## AgO4I (space group I-42m), +1% biaxial strain in the (001) plane, other dimensions held
vdW-DF-C09 results
energy relative to the unstrained structure: 1.175 meV per atom
mean in-plane stress (negative in compression): 1.193 GPa

## Si₃Ge₂Sn (space group P3m1), -1% [0001] uniaxial strain
CHGNet 0.3.0 (machine-learned potential) results
energy relative to the unstrained structure: 0.293 meV per atom
tension-positive uniaxial stress: -0.337 GPa

## CdZn3Se3Te (space group Pmm2), +1.8% shear strain between [010] and [100]
Stillinger-Weber (force field) results
energy relative to the unstrained structure: 0.610 meV per atom
shear stress σs: 0.428 GPa

## CuAu-ordered GaAlAs2 (space group P-4m2), -1.5% biaxial strain in the (001) plane, other dimensions held
GFN1-xTB (tight binding) results
energy relative to the unstrained structure: 4.608 meV per atom
mean in-plane stress (negative in compression): -2.238 GPa

## Ba2NbSnO6 (space group P4/mmm), +1.6% biaxial strain in the (110) plane, other dimensions held
PET-OMat-S (machine-learned potential) results
energy relative to the unstrained structure: 5.597 meV per atom
mean in-plane stress (negative in compression): 3.643 GPa

## Ga₅AlAs₆ (gallium aluminum arsenide) (space group R3), (0001) in-plane biaxial strain of +2.4%
DFT-PBE results
energy relative to the unstrained structure: 12.17 meV per atom
mean in-plane stress (negative in compression): 3.268 GPa

## Fe₃RhN (iron rhodium nitride) (space group Pm3̄m), (111) in-plane biaxial strain of +1.6%
DFT-PBE results
remark: doubtful
energy relative to the unstrained structure: 4.344 meV per atom
mean in-plane stress (negative in compression): 3.548 GPa

## Zn7S2Se5 (space group R3m), +2.25% uniaxial strain along [0001], other dimensions held
Stillinger-Weber (force field) results
energy relative to the unstrained structure: 4.161 meV per atom
tension-positive uniaxial stress: 2.673 GPa